Ba2MgIn4Sn3 intermetallic (P-4m2)
functional: DFT (r2SCAN)
average net Bader charge per Ba atom: 1.29 e
average net Bader charge per Mg atom: 1.23 e
average net Bader charge per In atom: -0.52 e
average net Bader charge per Sn atom: -0.58 e

Y2Pd3P (Fmmm)
functional: DFT (r2SCAN)
average net Bader charge per Y atom: 1.82 e
average net Bader charge per Pd atom: -0.92 e
average net Bader charge per P atom: -0.88 e

zinc indium gallium chloride Zn2InGaCl6 (C2/c)
functional: r²SCAN+rVV10
average net Bader charge per Zn atom: 1.17 e
average net Bader charge per In atom: 0.82 e
average net Bader charge per Ga atom: 0.78 e
average net Bader charge per Cl atom: -0.66 e

NiRu2Pt intermetallic (Pmma)
functional: DFT (r2SCAN)
average net Bader charge per Ni atom: 0.26 e
average net Bader charge per Ru atom: 0.13 e
average net Bader charge per Pt atom: -0.51 e

BaSrNi (P21/m)
functional: r²SCAN+rVV10
average net Bader charge per Ba atom: 0.70 e
average net Bader charge per Sr atom: 0.51 e
average net Bader charge per Ni atom: -1.22 e

cobalt titanium sulfide CoTi2S4 (C2/m)
functional: DFT (r2SCAN)
average net Bader charge per Co atom: 0.77 e
average net Bader charge per Ti atom: 1.74 e
average net Bader charge per S atom: -1.06 e

Sr2Pt4CuAl3 intermetallic (P-4m2)
functional: DFT (r2SCAN)
average net Bader charge per Sr atom: 1.42 e
average net Bader charge per Pt atom: -2.11 e
average net Bader charge per Cu atom: 0.08 e
average net Bader charge per Al atom: 1.84 e

cobalt indium boride Co21In2B6 (Fm-3m)
functional: DFT (r2SCAN)
average net Bader charge per Co atom: 0.10 e
average net Bader charge per In atom: 0.61 e
average net Bader charge per B atom: -0.54 e

bismuth tin telluride Bi2SnTe4 (R-3m)
functional: r²SCAN+rVV10
average net Bader charge per Bi atom: 0.76 e
average net Bader charge per Sn atom: 0.72 e
average net Bader charge per Te atom: -0.56 e

Al2 Co2 Ir1 Mn2 Ni1 (P-4m2)
functional: DFT (r2SCAN)
average net Bader charge per Mn atom: 0.62 e
average net Bader charge per Co atom: -0.72 e
average net Bader charge per Ni atom: -1.25 e
average net Bader charge per Ir atom: -2.48 e
average net Bader charge per Al atom: 1.96 e

chromium arsenide Cr5As4 (I4/m)
functional: DFT (r2SCAN)
average net Bader charge per Cr atom: 0.77 e
average net Bader charge per As atom: -0.97 e

Fe4Ni5Pt intermetallic (C2/m)
functional: DFT (r2SCAN)
average net Bader charge per Fe atom: 0.45 e
average net Bader charge per Ni atom: -0.16 e
average net Bader charge per Pt atom: -0.99 e

ScHfCoRu intermetallic (F-43m)
functional: DFT (r2SCAN)
average net Bader charge per Sc atom: 1.50 e
average net Bader charge per Hf atom: 1.41 e
average net Bader charge per Co atom: -1.02 e
average net Bader charge per Ru atom: -1.89 e

neodymium palladium antimonide NdPdSb2 (P4/nmm)
functional: DFT (r2SCAN)
average net Bader charge per Nd atom: 1.56 e
average net Bader charge per Pd atom: -0.60 e
average net Bader charge per Sb atom: -0.48 e

N3 S3 Sc4 Zr2 (C2/c)
functional: DFT (r2SCAN)
average net Bader charge per Sc atom: 1.69 e
average net Bader charge per Zr atom: 1.78 e
average net Bader charge per N atom: -2.00 e
average net Bader charge per S atom: -1.44 e

lithium strontium ruthenium oxide LiSr2RuO6 (P2_1/c)
functional: DFT (r2SCAN)
average net Bader charge per Li atom: 0.90 e
average net Bader charge per Sr atom: 1.65 e
average net Bader charge per Ru atom: 2.35 e
average net Bader charge per O atom: -1.09 e

La6Pt2AuN (P21/c)
functional: DFT (r2SCAN)
average net Bader charge per La atom: 1.25 e
average net Bader charge per Pt atom: -2.07 e
average net Bader charge per Au atom: -1.54 e
average net Bader charge per N atom: -1.84 e

europium tin iodide EuSn2I6 (R-3m)
functional: r²SCAN+rVV10
average net Bader charge per Eu atom: 1.45 e
average net Bader charge per Sn atom: 0.97 e
average net Bader charge per I atom: -0.57 e

RbNa2ScI6 (R3)
functional: r²SCAN+rVV10
average net Bader charge per Rb atom: 0.83 e
average net Bader charge per Na atom: 0.87 e
average net Bader charge per Sc atom: 1.83 e
average net Bader charge per I atom: -0.73 e

MoCr3Pd12 (P4/mmm)
functional: DFT (r2SCAN)
average net Bader charge per Mo atom: 1.07 e
average net Bader charge per Cr atom: 1.00 e
average net Bader charge per Pd atom: -0.34 e

Hg1 I6 Sb2 (P-31m)
functional: r²SCAN+rVV10
average net Bader charge per Hg atom: 0.01 e
average net Bader charge per Sb atom: 1.03 e
average net Bader charge per I atom: -0.34 e

Ti2TaRh5 (Pbam)
functional: DFT (r2SCAN)
average net Bader charge per Ti atom: 1.54 e
average net Bader charge per Ta atom: 1.48 e
average net Bader charge per Rh atom: -0.91 e

RaPb2Se3 (Immm)
functional: r²SCAN+rVV10
average net Bader charge per Ra atom: 1.45 e
average net Bader charge per Pb atom: 0.94 e
average net Bader charge per Se atom: -1.11 e

indium tin oxide In4Sn3O12 (P1)
functional: DFT (r2SCAN)
average net Bader charge per In atom: 2.00 e
average net Bader charge per Sn atom: 2.56 e
average net Bader charge per O atom: -1.31 e